Simulation summary

We ran MACE-MPA-0 (machine-learned potential) on Sr3Cu2Zn2Sb4 (No. 164) and found that its formation energy from the elements is -0.6 eV per atom.
We ran PET-OMat-S (machine-learned potential) on Sn4SSeTe2 (C2/m) and found that its formation energy from the elements is -0.4 eV per atom.
When La4Ga2O (No. 139) is calculated with MACE-MPA-0 (machine-learned potential), the formation energy from the elements is -1.2 eV per atom.
When Pt3Au3NiSn (No. 38) is calculated with GGA-PBEsol, the formation energy from the elements is -0.1 eV per atom.
We ran PET-OMat-S (machine-learned potential) on CoFe7 (No. 225) and found that its formation energy from the elements is 0.1 eV per atom.
When BaIrRhP2 (No. 119) is calculated with HSE (remark: doubtful: it includes the strain energy of another functional's geometry), the formation energy from the elements is -1.1 eV per atom.
We ran LDA on AgVS2 (R3m) (remark: doubtful: it includes the strain energy of another functional's geometry) and found that its formation energy from the elements is -0.7 eV per atom.
We ran SevenNet-0 (machine-learned potential) on Pb2SiO4 (No. 62) and found that its formation energy from the elements is -1.9 eV per atom. Experimentally, Pb2SiO4 (phase not stated) has a formation enthalpy of -1309 kJ/mol (298.16 K, crystalline).
When PtSi2O4 (No. 14) is calculated with r2SCAN+rVV10, the formation energy from the elements is -1.7 eV per atom.
When HfRh2Al5 (No. 8) is calculated with HSE, the formation energy from the elements is -0.6 eV per atom.
When RhPtCuAl6 (No. 99) is calculated with rSCAN (remark: doubtful: it includes the strain energy of another functional's geometry), the formation energy from the elements is -0.5 eV per atom.
When YCrNi4 (F-43m) is calculated with r²SCAN, the formation energy from the elements is -0.2 eV per atom.
We ran HSE on Ba3SrTa2O9 (No. 164) and found that its formation energy from the elements is -3.1 eV per atom.
We ran BEEF-vdW on Zn8SeTe7 (Pmm2) (remark: doubtful: it includes the strain energy of another functional's geometry) and found that its formation energy from the elements is -0.5 eV per atom.
When Mn3CuPtNi7 (Pmmm) is calculated with BEEF-vdW, the formation energy from the elements is -0.2 eV per atom.
When SnO2 (No. 227) is calculated with GGA-PBEsol, the formation energy from the elements is -1.5 eV per atom. In experiments on SnO2 (rutile, P42/mnm), the formation enthalpy is -138.8 kcal/mol.
When Ti4Se7Te (P3m1) is calculated with r2SCAN+D3(BJ), the formation energy from the elements is -1.2 eV per atom.
We ran GGA-PBEsol on ZrTa3Sn2 (No. 42) and found that its formation energy from the elements is 0.0 eV per atom.
We ran r2SCAN+D3(BJ) on NbMo3S8 (No. 44) and found that its formation energy from the elements is -1.1 eV per atom.
We ran PET-MAD-S 1.6+D3(BJ) (machine-learned potential) on HRhS2 (Pmn21) and found that its formation energy from the elements is -0.5 eV per atom.
We ran optB88-vdW on Ge2SbTe2Se (Pm) and found that its formation energy from the elements is -0.1 eV per atom.
When NaC2N3 (No. 62) is calculated with r²SCAN (remark: doubtful), the formation energy from the elements is -0.1 eV per atom.
We ran RPA@r2SCAN on NiAlPb (F-43m) and found that its formation energy from the elements is -0.1 eV per atom.
We ran rMS-RPBEl on Pd2Sn3 (P63/mmc) and found that its formation energy from the elements is -0.5 eV per atom.
We ran PET-OMat-S (machine-learned potential) on CdFeIr2 (Fm-3m) and found that its formation energy from the elements is 0.2 eV per atom.
When NbMoTi4Si2C8 (No. 6) is calculated with r2SCAN+rVV10 (remark: doubtful: it includes the strain energy of another functional's geometry), the formation energy from the elements is -0.1 eV per atom.
When SnSi5CGe5 (No. 156) is calculated with HSE (remark: doubtful: it includes the strain energy of another functional's geometry), the formation energy from the elements is 0.3 eV per atom.
When Mg3Hg2S4Se (I-4m2) is calculated with r²SCAN, the formation energy from the elements is -1.1 eV per atom.
When Ag2HgSiSe2Te2 (Pm) is calculated with TM (remark: doubtful: it includes the strain energy of another functional's geometry), the formation energy from the elements is -0.1 eV per atom.
When SrPd2GeP (No. 107) is calculated with GGA-PBEsol, the formation energy from the elements is -0.8 eV per atom.
When Sr3Zn4Si2 (No. 12) is calculated with PET-MAD-S 1.6 (machine-learned potential), the formation energy from the elements is -0.4 eV per atom.
We ran LDA on Sb3Se3O (No. 176) and found that its formation energy from the elements is -0.4 eV per atom.